Crystal	System	Theory	Remark	ETS − E(separately adsorbed products) [eV]
conversion of one adsorbed Si2H6 to 2 adsorbed SiH3 species on the molybdenum (110) surface precovered by (CH3)3CN at an areal density of 2.9 per nm²	periodic surface cell of 1.75 square nanometres	optB88-vdW//rev-vdW-DF2	the same calculation in rev-vdW-DF2 missed its lab check on clean surfaces' barriers; an adsorbed state may be short-lived; the path may rise further; only an estimate, as no saddle converged	3.51